Simulation summary

Calculations on a 2D form of ZrO2 with DFT-r2SCAN yield a conduction band minimum below the vacuum level of 3.22 eV.